DFT results

When the TiGe2O6(100) surface (#15) (terminated by O over Ti, from the bulk band edges) is calculated with DFT-HSE06, the electron affinity (EA) is 4.2 eV. When the Ba(OH)2·H2O(110) surface (#26) (terminated by O (out of OH) over H (out of OH) and BaH, from the bulk band edges) is calculated with r2SCAN+rVV10, the electron affinity (EA) is 0.3 eV. When the (101) facet of BaMn2As2 (barium manganese arsenide) (#139) (terminated by half a plane of Ba over Mn, from the bulk band edges) is calculated with DFT-HSE06, the electron affinity (EA) is 1.7 eV. We ran DFT-r2SCAN on the YCu7O12(100) surface (#204) (terminated by half a plane of Cu over 2 O, from the bulk band edges) and found that its electron affinity (EA) is 6.3 eV.